Calculated properties

Compound, Space group, Theory, Remark, Energy of mixing from HfZrO4 and HfTiO4 in the I41/a structure [meV/atom]
tetragonal Hf2ZrTiO8, "I-4, No. 82", revPBE, doubtful: it includes the strain energy of another functional's geometry, 3.594